When an isolated sheet of rhombohedral Sb2Te3 [R-3m, no. 166] (3-layer slab) is calculated with PBE+D3(BJ), the valence band maximum below the vacuum level is 4.5 eV.

We ran LDA+U on the (010) facet of orthorhombic TiGeO4 [Cmmm, no. 65] (film thickness 9.6 Å) and found that its valence band maximum below the vacuum level is 7.6 eV.

We ran HSEsol on the (0001) facet of trigonal SnO2 [P3221, no. 154] (film thickness 10.4 Å) and found that its valence band maximum below the vacuum level is 8.6 eV. Measurements on SnO2 (P42/mnm) find an ionisation energy of 7.9 eV.

We ran r²SCAN on an isolated sheet of AgP2BiSe6 (remark: doubtful) and found that its valence band maximum below the vacuum level is 6.0 eV.

We ran GGA-PBEsol on the (110) facet of chalcopyrite CuAlS2 (film thickness 3.8 Å) and found that its valence band maximum below the vacuum level is 5.9 eV.

We ran DFT-LDA on the (11-20) facet of trigonal Al2NP [P3m1, no. 156] (film thickness 3.5 Å) and found that its valence band maximum below the vacuum level is 5.9 eV.

When an isolated sheet of monoclinic BiSbSeTe2 [C2/m, no. 12] (2-layer slab) is calculated with DFT-LDA, the valence band maximum below the vacuum level is 5.2 eV.

We ran vdW-DF2 on the (010) surface of ZnAs [Pbca] (7.3 Å film) and found that its valence band maximum below the vacuum level is 5.1 eV.

We ran r²SCAN on the (110) facet of orthorhombic GeSi3 [Pmn21, no. 31] (10.4 Å thick hydrogen-passivated film) and found that its valence band maximum below the vacuum level is 5.1 eV.

When a neutral Se vacancy (next to 1 Bi and 5 Sb) in a sheet of BiSb3Se2Te4 (20-atom supercell) is calculated with HSE06@PBE, the valence band maximum below the vacuum level is 4.5 eV.

When the (10-10) facet of hexagonal ZrSiC2 [P63mc, no. 186] (film thickness 8.8 Å) is calculated with HSE06@PBE, the valence band maximum below the vacuum level is 4.6 eV.

We ran r2SCAN+D4 on the (11-20) facet of trigonal InGa2AsSb2 [P3m1, no. 156] (film thickness 4.4 Å) and found that its valence band maximum below the vacuum level is 5.2 eV.